rev-vdW-DF2 run on SiBr2CH3 adsorbed on Si-terminated C54-TiSi2(111) finished: d_min(Si–Ti), adsorbate Si to surface Ti = 2.61 Å, shortest Si(adsorbate)–Si(surface) bond length = 2.87 Å, carbon–hydrogen bond length in the adsorbate = 1.10 Å, carbon–silicon bond length in the adsorbate = 1.89 Å, longest intra-adsorbate Si-Br bond length = 2.37 Å